When B on N's site next to interstitial H in h-BN in P63/mmc (at the measured lattice, charge +1, atom: B with 1 H at 1.29 Å, 2 N at 1.40 Å and 1 B at 1.84 Å, bonded to the defect's own B) is calculated with DFT-r2SCAN, the Bader charge of B (ground state) is 2.10 e and the change in the Bader charge of B (from the perfect crystal) is -0.12 e.